We ran GGA-PBEsol on SrLa₂Ag₃Au₃ [No. 189] (on the lattice of SrLa2Cu3Ag3) and found that its density of states within about 0.2 eV of the Fermi level is 0.583 states/eV per atom.

We ran rMS-RPBEl on Zr₂CoZn [No. 123] (remark: not the ground state; doubtful) and found that its formation energy is -0.26 eV per atom.

When Ta₁₂Os₃Ir [No. 139] is calculated with MACE-MPA-0 (machine-learned potential), the elastic constant C44 is 98.58 GPa, the Poisson's ratio (Hill average) is 0.359, the longitudinal speed of sound in a polycrystal is 4.806 km/s, the transverse speed of sound in a polycrystal is 2.254 km/s and the elastic Debye temperature is 292.7 K.

When Li₈SnGeO₈ [No. 38] (+3% shear strain between [010] and [001]) is calculated with rigid-ion Morse (force field), the energy relative to the unstrained cell is 0.898 meV/atom and the shear stress is 0.933 GPa.

When ThSi2-type yttrium disilicide [No. 141] (+3.6% biaxial strain in the (001) plane) is calculated with HSE06 hybrid DFT (remark: doubtful), the energy relative to the unstrained cell is 9.117 meV/atom.

When NiVO4 [P2/c] (-2.25% uniaxial strain along [010]) is calculated with HSE06 hybrid DFT, the largest spin moment on one atom is 0.914 μB.

When zirconium triselenide [No. 63] (at 1 GPa) is calculated with rev-vdW-DF2, the density of states within about 0.2 eV of the Fermi level is 0.203 states/eV per atom.

When magnesium nitride chloride [No. 166] is calculated with r2SCAN meta-GGA (remark: doubtful), the hole mass (harmonic mean over directions) is 0.705 m_e.

We ran GGA-PBEsol on MgY₂HfO₆ [No. 148] and found that its volume is 12.4 Å³ per atom.

We ran PET-OMat-S (machine-learned potential) on RbCd4P2Bi [R-3m] and found that its formation energy is -0.14 eV per atom.

We ran optPBE-vdW on PbAg2IrF8 [P2/m] and found that its net magnetic moment is 0.08 μB per atom.

We ran LDA+U on GdCoIn₅ [No. 123] and found that its net magnetic moment is 1.01 μB per atom.